Calculated properties

An ordered alloy with B on 1 of 8 Al sites in AlN [P63mc] (wurtzite structure, neutral Al7BN8 cell of symmetry P3m1, in tension along [0001], other stresses relaxed) was studied in DFT (r2SCAN), where its transverse strain perpendicular to the loading direction and to [21̄1̄0] at 8.8% tensile strain equals -1.3 %.